{"compound": "KTaSi3O9", "space_group": "P-6c2, hexagonal", "method": "DFT (r2SCAN)", "mean net atomic charge of K from Bader analysis [e]": 0.91, "mean net atomic charge of Ta from Bader analysis [e]": 3.16, "mean net atomic charge of Si from Bader analysis [e]": 3.34, "mean net atomic charge of O from Bader analysis [e]": -1.56}
{"compound": "Ti2RhPt", "space_group": "C2/m, monoclinic", "method": "DFT (r2SCAN)", "mean net atomic charge of Ti from Bader analysis [e]": 1.41, "mean net atomic charge of Rh from Bader analysis [e]": -1.18, "mean net atomic charge of Pt from Bader analysis [e]": -1.65}
{"compound": "Sc3Mg3PtAu2", "space_group": "P-62m", "method": "DFT (r2SCAN)", "mean net atomic charge of Sc from Bader analysis [e]": 1.59, "mean net atomic charge of Mg from Bader analysis [e]": 1.49, "mean net atomic charge of Pt from Bader analysis [e]": -3.71, "mean net atomic charge of Au from Bader analysis [e]": -2.76}
{"compound": "La2Au2Ga", "space_group": "P4/mbm, tetragonal", "method": "DFT (r2SCAN)", "mean net atomic charge of La from Bader analysis [e]": 1.54, "mean net atomic charge of Au from Bader analysis [e]": -1.27, "mean net atomic charge of Ga from Bader analysis [e]": -0.53}
{"compound": "VMoRh3", "space_group": "C2/c, monoclinic", "method": "DFT (r2SCAN)", "mean net atomic charge of V from Bader analysis [e]": 1.15, "mean net atomic charge of Mo from Bader analysis [e]": 0.72, "mean net atomic charge of Rh from Bader analysis [e]": -0.62}
{"compound": "V2WTe6", "space_group": "C2/m, monoclinic", "method": "r2SCAN+rVV10", "mean net atomic charge of V from Bader analysis [e]": 1.13, "mean net atomic charge of W from Bader analysis [e]": 0.73, "mean net atomic charge of Te from Bader analysis [e]": -0.50}
{"compound": "C18H16N2O2S2", "space_group": "P-1, triclinic", "method": "r2SCAN+rVV10", "mean net atomic charge of C from Bader analysis [e]": 0.20, "mean net atomic charge of H from Bader analysis [e]": 0.06, "mean net atomic charge of O from Bader analysis [e]": -1.12, "mean net atomic charge of N from Bader analysis [e]": -1.22, "mean net atomic charge of S from Bader analysis [e]": 0.08}
{"compound": "RhPd14Zn", "space_group": "Amm2, orthorhombic", "method": "DFT (r2SCAN)", "mean net atomic charge of Rh from Bader analysis [e]": 0.03, "mean net atomic charge of Pd from Bader analysis [e]": -0.04, "mean net atomic charge of Zn from Bader analysis [e]": 0.59}
{"compound": "AgNO3", "space_group": "R3m, rhombohedral", "method": "DFT (r2SCAN)", "mean net atomic charge of Ag from Bader analysis [e]": 0.80, "mean net atomic charge of N from Bader analysis [e]": 0.87, "mean net atomic charge of O from Bader analysis [e]": -0.56}
{"compound": "BiMgAuTe3", "space_group": "P21/m, monoclinic", "method": "r2SCAN+rVV10", "mean net atomic charge of Bi from Bader analysis [e]": 0.81, "mean net atomic charge of Mg from Bader analysis [e]": 1.61, "mean net atomic charge of Au from Bader analysis [e]": -0.25, "mean net atomic charge of Te from Bader analysis [e]": -0.72}
{"compound": "CsGdO2", "space_group": "P63/mmc, hexagonal", "method": "DFT (r2SCAN)", "mean net atomic charge of Cs from Bader analysis [e]": 0.78, "mean net atomic charge of Gd from Bader analysis [e]": 2.09, "mean net atomic charge of O from Bader analysis [e]": -1.44}
{"compound": "AcMg2H7", "space_group": "P41212", "method": "DFT (r2SCAN)", "mean net atomic charge of Ac from Bader analysis [e]": 2.00, "mean net atomic charge of Mg from Bader analysis [e]": 1.69, "mean net atomic charge of H from Bader analysis [e]": -0.77}
{"compound": "Y2Au3Zn2", "space_group": "Cmcm, orthorhombic", "method": "DFT (r2SCAN)", "mean net atomic charge of Y from Bader analysis [e]": 1.81, "mean net atomic charge of Au from Bader analysis [e]": -1.33, "mean net atomic charge of Zn from Bader analysis [e]": 0.18}
{"compound": "SrNiGe2", "space_group": "Cmcm", "method": "DFT (r2SCAN)", "mean net atomic charge of Sr from Bader analysis [e]": 1.36, "mean net atomic charge of Ni from Bader analysis [e]": -0.42, "mean net atomic charge of Ge from Bader analysis [e]": -0.47}
{"compound": "Ba2Zn2SnSi", "space_group": "P-6m2", "method": "DFT (r2SCAN)", "mean net atomic charge of Ba from Bader analysis [e]": 1.27, "mean net atomic charge of Zn from Bader analysis [e]": -0.19, "mean net atomic charge of Sn from Bader analysis [e]": -0.98, "mean net atomic charge of Si from Bader analysis [e]": -1.19}
{"compound": "Cs2MnPdBr6", "space_group": "Fm-3m, cubic", "method": "r2SCAN+U+rVV10", "mean net atomic charge of Cs from Bader analysis [e]": 0.85, "mean net atomic charge of Mn from Bader analysis [e]": 1.36, "mean net atomic charge of Pd from Bader analysis [e]": 0.66, "mean net atomic charge of Br from Bader analysis [e]": -0.62}